First-principles data

crystal  symmetry  system  method  remark  magnetization M [μB/atom]
Fe2PdPtTe8  C2/m, #12  under biaxial strain of +2% in the (001) plane  DFT (PBEsol)  -  0.16
Sr2YFe3O9  P-3m1, #164  -  HSE12s  -  0.87
Co4AgRu5  P4/mmm  -1% uniaxial strain along [100]  HSE06 hybrid DFT  doubtful  1.69
Ta2Co7  C2/m  on the lattice of Hf2Co7  HSE06 hybrid DFT  doubtful: it relaxed to a cell whose proportions differ from the given one's by over 8%  1.42
RuCrCoGa  F-43m  -  r2SCAN meta-GGA  doubtful  0.54
DyPtSb  I-4m2, #119  6 GPa  MGGAC  -  0.00
MnCo4Pd  P2/m, #10  -  vdW-DF-cx  -  1.74
Ruddlesden–Popper Sr3V2O7  I4/mmm, #139  3 GPa  r2SCAN meta-GGA  -  0.17
Ag2VCl5Br  I4mm  -  HSE06 hybrid DFT  -  0.11
CoPt3Fe4  C2/m, #12  -  r2SCAN meta-GGA  -  1.88
MnFePtNi5  Amm2, #38  using the MnFeCoNi5 cell parameters  v2-sregTM  -  1.24
manganese dihydride (MnH2)  I4/mmm, #139  -  HSE06+SOC  not the ground state  0.00
HfZr2VN4  Cm, #8  -1.5% uniaxial deformation along [100]  HISS  -  0.00
NbCrPt6  P-6m2, #187  -  HISS  -  0.47
CrP  I41md  on the lattice of VP  SOGGA11  -  0.26
MnCo4Ga3  Pmmm, #47  -  N12  -  0.57